compound; system; method; remark; ⁸⁹Y isotropic hyperfine coupling constant [MHz]; anisotropic ⁸⁹Y hyperfine parameter b (A∥ = a + 2b) [MHz]
cubic yttrium oxide; Al_Y–Si_Y center, charge 0, spin 1/2, on the Y site with 6 O at a mean 2.28 Å and the Y site with 6 O at a mean 2.28 Å, about C1 symmetry, nucleus: Y with 6 O at 2.22 to 2.79 Å, 3.91 Å from the atom with the most spin; DD-PBE0 on HSE06 geometries; "hardly checked against measurements for such a metal; this charge is never the stable one; the orbital term is left out, and may be large; the isotropic part lacks core polarization"; -68.8; -5.21